Ta3MnLi2O8 (space group R3m, rhombohedral) by DFT (PBEsol) => mass density 7.761 g cm⁻³, mean nearest-neighbor separation 1.996 Å, unit-cell edge length a 5.944 Å, lattice parameter c 15.52 Å, mean distance d_avg of the 6 nearest atoms from the Ta site 2.065 Å
GaB12C2 (space group R-3m, rhombohedral) by DFT (PBEsol) => mass density 3.174 g cm⁻³, mean nearest-neighbor separation 1.686 Å, unit-cell edge length a 5.629 Å, lattice parameter c 12.78 Å
HfGa2SrO6 (space group Imm2, orthorhombic) by DFT (PBEsol) => mass density 7.469 g cm⁻³, mean nearest-neighbor separation 1.999 Å, unit-cell edge length a 5.478 Å, b-axis length 7.661 Å, lattice parameter c 5.314 Å, mean distance d_avg of the 6 nearest atoms from the Ga site 1.998 Å
Al5NP3As (space group Imm2, orthorhombic) by r2SCAN meta-GGA => mass density 2.860 g cm⁻³, mean nearest-neighbor separation 2.260 Å, unit-cell edge length a 3.763 Å, b-axis length 3.763 Å, lattice parameter c 25.98 Å, mean distance d_avg of the 4 nearest atoms from the Al site 2.296 Å
GaAs (space group P63/mmc) by DFT (PBE) => mass density 6.066 g cm⁻³, mean nearest-neighbor separation 2.707 Å, unit-cell edge length a 3.761 Å, lattice parameter c 6.467 Å, shortest interatomic distance involving Ga 2.707 Å; vs observed: GaAs (zincblende, F-43m): density 5.32 g/cm³ (300 K)
AlGa6Sb3As4 (space group R3m, rhombohedral) by DFT (PBEsol) => mass density 5.233 g cm⁻³, mean nearest-neighbor separation 2.507 Å, unit-cell edge length a 4.147 Å, lattice parameter c 70.98 Å, mean distance d_avg of the 4 nearest atoms from the Sb site 2.598 Å
ZrNbSiO6 (space group P3m1, trigonal) by DFT (PBE) => mass density 5.688 g cm⁻³, mean nearest-neighbor separation 1.989 Å, unit-cell edge length a 3.566 Å, lattice parameter c 8.171 Å, mean distance d_avg of the 8 nearest atoms from the Si site 2.039 Å
fluorite titanium dioxide by DFT (PBEsol) => mass density 4.849 g cm⁻³, mean nearest-neighbor separation 2.071 Å, unit-cell edge length a 4.782 Å, mean distance d_avg of the 8 nearest atoms from the Ti site 2.071 Å; vs observed: TiO2 (rutile, P42/mnm): density 4.2 g/cm³ (specific gravity)
B1 cadmium oxide by DFT (PBE) (remark: doubtful) => mass density 7.796 g cm⁻³; vs observed: density 8150 kg/m³ (cubic, 298 K)
Cd2BaPAs (space group P4mm, tetragonal) by r2SCAN meta-GGA => mass density 5.166 g cm⁻³, mean nearest-neighbor separation 2.770 Å, unit-cell edge length a 4.503 Å, lattice parameter c 7.420 Å, mean distance d_avg of the 4 nearest atoms from the Cd site 2.758 Å
SbB3P4 (space group Amm2, orthorhombic) by rVV10 => mass density 2.973 g cm⁻³, mean nearest-neighbor separation 1.979 Å, unit-cell edge length a 3.347 Å, b-axis length 14.23 Å, lattice parameter c 13.04 Å, mean distance d_avg of the 3 nearest atoms from the Sb site 2.361 Å
cubic NbSrO3 by DFT (PBEsol) => mass density 5.848 g cm⁻³, mean nearest-neighbor separation 2.176 Å, unit-cell edge length a 4.018 Å, mean distance d_avg of the 6 nearest atoms from the Nb site 2.009 Å; vs observed: a = 4.023 Å (cubic perovskite)
Ni3Au2Ag3Sn4 (space group P2/m) by DFT (PBE) => mass density 10.36 g cm⁻³, mean nearest-neighbor separation 2.671 Å, unit-cell edge length a 6.326 Å, b-axis length 4.224 Å, lattice parameter c 8.410 Å, β (conventional cell) 102.5 degrees
RuPd (space group P4/mmm, tetragonal) by DFT (PBEsol) => mass density 12.39 g cm⁻³, mean nearest-neighbor separation 2.671 Å, unit-cell edge length a 2.671 Å, lattice parameter c 3.898 Å, mean distance d_avg of the 12 nearest atoms from the Pd site 2.700 Å
L12 Ni3Fe (space group Pm-3m, cubic) by DFT (PBEsol) => mass density 9.078 g cm⁻³, mean nearest-neighbor separation 2.466 Å, unit-cell edge length a 3.488 Å, mean distance d_avg of the 12 nearest atoms from the Fe site 2.466 Å; vs observed: a = 3.55 Å (cP4)
AlScInN3 (space group Imm2) by DFT (PBEsol) => mass density 5.875 g cm⁻³, mean nearest-neighbor separation 2.125 Å, unit-cell edge length a 3.102 Å, b-axis length 4.478 Å, lattice parameter c 9.313 Å, mean distance d_avg of the 6 nearest atoms from the Al site 2.136 Å
NbMnO4 (space group Cmmm, orthorhombic) by DFT (PBEsol) (remark: not the ground state) => mass density 5.282 g cm⁻³, mean nearest-neighbor separation 1.952 Å, unit-cell edge length a 6.476 Å, b-axis length 6.936 Å, lattice parameter c 2.965 Å, mean distance d_avg of the 6 nearest atoms from the Mn site 2.008 Å; vs observed: NbMnO4 (rutile, P42/mnm): density 5.02 g/cm³ (293 K, pycnometry)
AlGa5P6 (space group C222, orthorhombic) by DFT (PBE) => mass density 3.727 g cm⁻³, mean nearest-neighbor separation 2.382 Å, unit-cell edge length a 5.505 Å, b-axis length 16.51 Å, lattice parameter c 5.505 Å, mean distance d_avg of the 4 nearest atoms from the P site 2.384 Å
rock-salt calcium oxide by r2SCAN meta-GGA => mass density 3.354 g cm⁻³, mean nearest-neighbor separation 2.403 Å, unit-cell edge length a 4.807 Å, mean distance d_avg of the 6 nearest atoms from the Ca site 2.403 Å; vs observed: density 3.4 g/cm³ (cubic, 293 K), a = 4.811 Å (rock salt, single crystal, 297 K, X-ray diffraction)
PbSb2O6-type calcium metaantimonate (space group P-31m, trigonal) by DFT (PBE) => mass density 5.035 g cm⁻³, mean nearest-neighbor separation 2.066 Å, unit-cell edge length a 5.316 Å, lattice parameter c 5.114 Å, mean distance d_avg of the 6 nearest atoms from the Ca site 2.434 Å; vs observed: a = 5.23, c = 5.02 Å (PbSb2O6 type)
BiTl3SbCl9 (space group P3m1, trigonal) by DFT (PBE) => mass density 4.290 g cm⁻³, mean nearest-neighbor separation 2.764 Å, unit-cell edge length a 7.730 Å, lattice parameter c 9.446 Å, mean distance d_avg of the 12 nearest atoms from the Tl site 3.852 Å
Al2In2SbAs3 (space group R3m, rhombohedral) by DFT (PBEsol) => mass density 4.822 g cm⁻³, mean nearest-neighbor separation 2.562 Å, unit-cell edge length a 4.247 Å, lattice parameter c 41.67 Å, mean distance d_avg of the 4 nearest atoms from the Sb site 2.640 Å
Cu2NCl (space group P3m1, trigonal) by DFT (PBEsol) => mass density 5.203 g cm⁻³, mean nearest-neighbor separation 1.985 Å, unit-cell edge length a 3.243 Å, lattice parameter c 6.188 Å, average first-shell bond length around the Cu site 1.888 Å
Sn4Ag3Au (space group P2/m, monoclinic) by DFT (PBEsol) => mass density 9.217 g cm⁻³, mean nearest-neighbor separation 2.804 Å, unit-cell edge length a 5.539 Å, b-axis length 4.375 Å, lattice parameter c 7.401 Å, β (conventional cell) 90.04 degrees